DFT results

| crystal | symmetry | functional | result |
|---|---|---|---|
| tetragonal As₄Ca₂CuPt₃ | P4̄m2 | r2SCAN meta-GGA | a 4.296 Å; lattice parameter c 10.25 Å |
| ZrAgZnSn | Pmmm | r2SCAN meta-GGA | a 4.114 Å; lattice parameter b 4.225 Å; lattice parameter c 4.390 Å |
| Nb3Ir4Zn | P4/mmm | r2SCAN meta-GGA | a 2.884 Å; lattice parameter c 14.72 Å |
| hexagonal CdK₄MgSn₂ | P6̄m2 | r2SCAN meta-GGA | a 5.242 Å; lattice parameter c 12.16 Å; crystallographic density Dx 3.043 g/cm^3; average nearest-neighbor distance ⟨dNN⟩ 3.323 Å; separation of the closest pair of atoms 3.027 Å |